First-principles data

With DFT (r2SCAN), we obtain for Zr32Cu31Ta19P18 metallic glass (remark: a learned potential made the glass; not converged) a Seebeck coefficient S at room temperature of 0.9 uV/K. Calculations on a-W64N36 with DFT (r2SCAN) (remark: a learned potential made the glass; not converged) yield a Seebeck coefficient S at room temperature of 1.5 uV/K.